DFT results

When the reaction MoOCl4 → MoOCl3* + Cl* on Ru(0001) with a (2×2) overlayer of 0.25 ML O in hcp hollow sites (1.01 nm² cell, gas at 10 Pa) is calculated with transition-state theory on r2SCAN+rVV10 (remark: this method missed its lab check on sticking probabilities; an upper limit; no saddle was found), the log10 of the reactive sticking coefficient at 250 °C is 0.0.
We ran transition-state theory on ωB97M-V//r2SCAN+rVV10 on the reaction OH* + BuPO3H2 → O2P(OH)Bu* + H2O (BuPO3H2 = butylphosphonic acid) on amorphous MoO₃ slab with a surface OH density of 4.1 per nm², modeling the native oxide on molybdenum (1.46 nm² cell, gas at 10 Pa) (remark: r2SCAN+rVV10 missed its lab check on sticking probabilities; a higher saddle may lie on the way; no saddle was found; one patch of a glass that a learned potential made; the path is probably at a poor site) and found that its log10 of the reactive sticking coefficient at 250 °C is -1.3.
We ran transition-state theory on rev-vdW-DF2//r2SCAN+rVV10 on the reaction MoCl5 → MoCl4* + Cl* at a full inhibitor layer of benzotriazole (bound by benzotriazole → C6H4N3* + ½ H2; 5.0 per nm²) on pristine (100) surface of TiN (1.78 nm² cell, gas at 10 Pa) (remark: not checked against measurements; from a constrained structure, not a true saddle; with estimated vibrations) and found that its log10 of the reactive sticking coefficient at 400 °C is -36.3.
When the homogeneous gas reaction in which Rh(CH₂CHCH₂)(CO)₂ oxidatively adds H₂ to afford RhH₂(CH₂CHCH₂)(CO)₂ is calculated with transition-state theory with Eckart tunneling on ωB97M-V//ωB97X-D3(BJ) (remark: this method missed its lab check on rates; may be far slower at low pressure), the log₁₀ reaction probability per collision (100 °C, high-pressure limit) is -9.5, the log₁₀ reaction probability per collision (200 °C, high-pressure limit) is -8.2, the log₁₀ reaction probability per collision (300 °C, high-pressure limit) is -7.3 and the log₁₀ reaction probability per collision (400 °C, high-pressure limit) is -6.8.
We ran transition-state theory on optB88-vdW//r2SCAN+rVV10 on the reaction [C4H10O3P]* + Mo(CO)6 → [C4H10O3P]Mo(CO)5* + CO at a full inhibitor layer of butylphosphonic acid (bound by BuPO3H2 + OH* → PC4H10O3* + H2O; 5.4 per nm²), less one molecule per cell, on a-Al₂O₃ slab with 7.2 surface OH per nm² (1.11 nm² cell, gas at 10 Pa) (remark: not checked against measurements; no saddle was found; one patch of a glass that a learned potential made; the products lie above the transition state; the reference layer relaxed to a lower form; the slab has a lower form; with estimated vibrations) and found that its log10 of the reactive sticking coefficient at 250 °C is -15.4.
We ran transition-state theory on rev-vdW-DF2//r2SCAN+rVV10 on the reaction [C5H7O2]* + Ru(PhEt)(Et-chd) → [C5H7O2]Ru(PhEt)* + Et-chd (Ru(PhEt)(Et-chd) = (1-ethyl-1,4-cyclohexadiene)(ethylbenzene)ruthenium) at a full inhibitor layer of acetylacetone (enol) (bound by Hacac + NH2* → C5H7O2* + NH3; 3.4 per nm²), less one molecule per cell, on amorphous Si3N4 with 4.3 NH2 and 4.3 NH per nm² (1.16 nm² cell, gas at 10 Pa) (remark: not checked against measurements; its edge-sharing tetrahedra may be unusually reactive; no saddle was found; one patch of a glass that a learned potential made; the products lie above the transition state; the slab has a lower form; with estimated vibrations) and found that its log10 of the reactive sticking coefficient at 250 °C is -20.6.
We ran transition-state theory on r2SCAN+rVV10 on the reaction O-H* + HfCl4 → O-HfCl3* + HCl at a full inhibitor layer of trimethoxy(propyl)silane (bound by Si(nPr)(OMe)3 + H* → SiC5H13O2* + CH4O; 2.3 per nm²), less one molecule per cell, on hydroxylated m-ZrO₂(1̄11) with 4.5 × 10¹⁴ bridging OH/cm² (1.33 nm² cell, gas at 10 Pa) (remark: not checked against measurements; no saddle was found; the products lie above the transition state; with estimated vibrations) and found that its log10 of the reactive sticking coefficient at 250 °C is 0.0.
When the reaction MeSH → SMe* + H* (by S-H scission; MeSH = methanethiol) on bare W(110) surface (1.13 nm² cell, gas at 10 Pa) is calculated with transition-state theory on r2SCAN+rVV10 (remark: this method missed its lab check on sticking probabilities; an upper limit; no saddle was found), the log10 of the reactive sticking coefficient at 250 °C is 0.0.